Formula & Case & Functional & Remark & O K-edge absorption cross section at the 1st of 3 peaks [Mb] & O K-edge absorption cross section at the 2nd of 3 peaks [Mb] & Oxygen K-edge X-ray absorption cross section at peak 3 of 3 [Mb] \\
\hline
a-InGaZnO4 cooled at a rate of 270 × 10¹² K/s & O atom (neighbours Ga at 1.84 Å (which has 4 O), Ga at 1.95 Å (5 O), In at 2.13 Å (5 O)), defect-free quenched configuration #3, spectral broadening 1 eV, measured ZnO peak used as the energy calibration standard & r2SCAN with a full core hole & not checked against measurements; a learned potential made the glass & 1.04 & 0.84 & 0.41 \\